Calculated properties

At the ωB97M-V//ωB97X-D3(BJ) level, the gas-phase dissociative electron attachment e⁻ + V(O)Me → VO⁻ + CH3 (remark: not checked against measurements) shows a reaction threshold energy from thermochemistry at 0 K of 1.27 eV.

According to CCSD(T)//PBE0-D3(BJ), the gas-phase reaction SrF2 → SrF + F (remark: not checked against measurements) has a reaction enthalpy for bond cleavage at 298 K of 566.3 kJ mol⁻¹.

At the harmonic transition-state theory on rev-vdW-DF2 level, the reaction MoO(C6H6)* → MoO* + C6H6* on Mo(321) (remark: this method missed its lab check on barriers; no saddle was found on the path) shows a log10(k1/s⁻¹), forward step, T = 200 °C of 9.1, a log10(k1/s⁻¹), forward step, T = 300 °C of 9.9, a log10(k1/s⁻¹), forward step, T = 400 °C of 10.6 and a log10 of the reverse reaction rate per site in s⁻¹ at unit coverages and 300 °C of 11.5.

According to DFT-LDA, La,Ti-codoped polar orthorhombic (Pca2_1) Hf₀.₅Zr₀.₅O₂ with La on 6.25% and Ti on 3.12% of the cation sites and compensating vacancies on 1.56% of the O sites (unstressed, one Zr₁₅Hf₁₄La₂TiO₆₃ special quasi-random structure, single-domain, long axis labelled 1, positive 3 along the polarization relative to the fluorite parent phase) (remark: not checked against measurements) has an elastic tensor component C44 of 82 GPa, an elastic tensor component C55 of 79 GPa and an elastic tensor component C66 of 113 GPa.

According to r2SCAN-D4//ωB97X-D3(BJ), gaseous AlMe2(NHtBu) (name: (tert-butylamido)dimethylaluminium) (remark: not checked against measurements; the ion is at best metastable) has an electron affinity E(optimized neutral) − E(optimized anion) of -0.08 eV and a vertical photodetachment energy of the anion of 0.57 eV.

At the r2SCAN+rVV10 level, Al-doped polar orthorhombic (Pca2_1) Hf₀.₅Zr₀.₅O₂ with Al on 6.25% of cation sites, compensating vacancies on 1.56% and uncompensated vacancies on 1.56% of the O sites (stress-free, single Hf₁₅Zr₁₅Al₂O₆₂ special quasirandom structure, lowest-barrier path found without constraints for polarization reversal in 32 formula units) (remark: not checked against measurements; the saddle is unconfirmed; a path that begins at a vacancy wasn't tried) shows a polarisation switching barrier of 62.5 meV per formula unit.

According to PBEsol on HSE06 geometries, the C vacancy paired with a Si-on-C antisite defect in 4H-silicon carbide (4H polytype, charge -1, spin 1/2, on the quasi-cubic site of C and the quasi-cubic site of C, about C1 symmetry, nucleus: Si with 3 C at 1.90 to 1.96 Å, 2.89 Å from the atom with the most spin) has a spin-up minus spin-down electron count in the atom's Voronoi cell of 0.161 electrons.

According to r2SCAN meta-GGA, an O atom (bonded to 2 In and 1 Zn; to 2 In and 2 Zn without the defect; 2.90 Å from the defect) at an O vacancy (charge +2; the missing O was bonded to 1 In, 1 Ga and 1 Zn; nearest metals Zn at 1.7 Å, In at 2.1 Å, Ga at 2.9 Å, Zn at 3.2 Å and Zn at 3.5 Å) in InGaZnO₄ quenched into the amorphous state at 270 K ps⁻¹ (remark: such values missed their lab check; a learned potential made the glass; includes a lasting rearrangement of the glass) has a C_Q(¹⁷O) of 5.24 MHz and an EFG tensor asymmetry of 0.64.

At the ωB97M-V//ωB97X-D3(BJ) level, gaseous Ni(allyl) (name: (allyl)nickel) (remark: not checked against measurements; spin-contaminated) shows a vertical IP of 6.87 eV.

At the ωB97M-V/SMD//B3LYP-D4 with 12 explicit outer waters and a learned potential's vibrations level, the aqueous conversion of [Cu(N2H4)(H2O)5]²⁺ (octahedral, doublet, ligand bound by 1 amine N) to [Cu(N2H4)(H2O)4]²⁺ (square pyramidal, doublet, ligand bound by 1 amine N) (balanced by liquid water; ligand, in any protonation state: hydrazine) (remark: not checked against measurements; unsure by about 10 kJ/mol) shows a standard free energy change ΔG° at 25 °C of 13.0 kJ mol⁻¹.

According to HSE06 hybrid DFT, Mg on Sn's site in rutile SnO2 [P42/mnm] (charge -1, spin 1/2, about Cs symmetry, nucleus: O with 2 Sn at 2.14 to 2.17 Å and 1 Mg at 2.20 Å, with the most spin) has an integrated p spin density inside the atomic PAW sphere of 0.714 electrons.

According to B2GP-PLYP-D3(BJ)//ωB97X-D3(BJ), gaseous GaMe2(NHtBu) (name: (tert-butylamido)dimethylgallium) (remark: not checked against measurements) has an adiabatic ionization potential of 7.67 eV.

According to GGA-PBEsol, GaN [P63mc] (wurtzite structure, in shear on (0001) along [1-100], other stresses relaxed) (remark: not checked against measurements) has an engineering shear strain γ at the ideal shear strength of 33.1 %.

According to DFT-LDA, Al-substituted polar orthorhombic Hf₀.₅Zr₀.₅O₂ with Al on 6.25% of cation sites and 1.56% of the O sites vacant to compensate it (unstressed, one Hf₁₅Zr₁₅Al₂O₆₃ SQS, uniform polarization inversion, SA-type oxygen displacement across the cation planes, Pbcm structure on the path) (remark: not checked against measurements) has a polarisation switching barrier of 136.0 meV per formula unit, a reaction energy of polarization switching, E_final − E_initial, without dopant rearrangement of 11.5 meV per formula unit and a half the switched polarization along c of 71.3 μC/cm².

At the r2SCAN meta-GGA level, an O atom (bonded to 2 In and 2 Zn; 3.25 Å from the defect) at an O vacancy holding one H (charge +1; as H on metal; the missing O was bonded to 2 In and 2 Zn; nearest metals Zn at 1.7 Å, In at 2.5 Å, In at 2.7 Å, Zn at 2.8 Å and Ga at 3.1 Å) in amorphous indium gallium zinc oxide with an atomic ratio of In:Ga:Zn = 5:1:3 (remark: such values missed their lab check; a learned potential made the glass; includes a lasting rearrangement of the glass) shows a C_Q(¹⁷O) of 2.44 MHz and an EFG tensor asymmetry of 0.70.

According to RPBE//PBE0-D3(BJ), the gas-phase reaction MoOCl2 → MoCl2 + O (remark: not checked against measurements) has a molar reaction enthalpy at 298 K of 673.9 kJ mol⁻¹.